{"compound": "Zr2BTe (11-20)", "space_group": "P63/mmc", "system": "7.2 Å thin film", "method": "r2SCAN meta-GGA", "density of electronic states g(E) within roughly 0.2 eV on either side of the Fermi level [states/eV per atom]": 0.516}
{"compound": "MgAg8In2", "space_group": "C2/m", "method": "r2SCAN meta-GGA", "a-axis lattice constant [Å]": 15.12, "unit cell dimension b [Å]": 4.119, "unit-cell edge length c [Å]": 6.710, "crystal density [g/cm3]": 9.246, "average nearest-neighbour interatomic distance [Å]": 2.886, "β (conventional cell) [°]": 106.3}
{"compound": "Co3Si", "space_group": "Pmmn", "method": "WC", "density of electronic states g(E) within roughly 0.2 eV on either side of the Fermi level [states/eV per atom]": 1.108, "near-E_F spin polarization [%]": -45.03, "largest atomic spin magnetic moment [Bohr magnetons]": 1.077}
{"compound": "SrCa5SeTe5", "space_group": "Cm", "method": "r2SCAN meta-GGA", "remark": "doubtful", "m_e* [m_0]": 0.37}
{"compound": "SrS3 (100)", "space_group": "P-421m", "system": "13.3 Å thin film", "method": "mBEEF", "remark": "doubtful: it includes the strain energy of another functional's geometry", "specific surface energy [J m⁻²]": 0.32}
{"compound": "Ca2NbN3", "space_group": "C2/c", "method": "MS1", "volume per atom [Å³/atom]": 15.6}
{"compound": "AsSeCl", "space_group": "C2/m", "system": "nanosheet, number of layers: 1", "method": "HSE12", "electron affinity [eV]": 4.60}
{"compound": "Ge8SSe3Te4", "space_group": "Pm", "system": "neutral Te-on-Se antisite defect (site 2 of 3), 32-atom supercell, elemental reference states", "method": "HSE06 hybrid DFT", "remark": "doubtful: it includes the strain energy of another functional's geometry", "defect formation enthalpy ΔH_f [eV]": 0.32}